DFT results

compound  space group  case  method  remark  surface formation energy [J/m²]
aluminum nitride (AlN)  #216  (110) slab  DFT-r2SCAN  -  2.52
GeOs<sub>2</sub>P<sub>2</sub>S  #6  (101) slab  DFT-r2SCAN  may be polar  1.66
Ba<sub>2</sub>O<sub>5</sub>Y<sub>2</sub>  #12  (001) slab  DFT-r2SCAN  -  0.67
La3Cu3BiAs3  R3c  (13-41) surface  DFT-r2SCAN  may be polar  0.92